[HSE] LiYSiO4 [Pnma]: heat of formation = -3.13 eV atom⁻¹
[r²SCAN] KLiSi₂O₅ [No. 4]: heat of formation = -2.78 eV atom⁻¹
[GGA-PBE] Ho₃Pt₄Si₄ [No. 71]: heat of formation = -1.10 eV atom⁻¹
[r²SCAN+rVV10] FrCaI₃ [No. 194]: heat of formation = -1.82 eV atom⁻¹